Computed values

DFT-r2SCAN predicts that an O atom (bonded to 2 In, 1 Ga and 1 Zn; 3.43 Å from the defect) at an O vacancy (charge +2; the missing O was bonded to 3 In and 1 Ga; nearest metals In at 2.0 Å, In at 2.2 Å, Ga at 2.8 Å, In at 2.8 Å and In at 3.5 Å) in InGaZnO4 quenched into the amorphous state at 270 K ps⁻¹ (remark: such values missed their lab check; a learned potential made the glass; the structure isn't a minimum in HSE06; includes a lasting rearrangement of the glass) has a ¹⁷O C_Q of 4.01 MHz and an EFG tensor asymmetry of 0.80.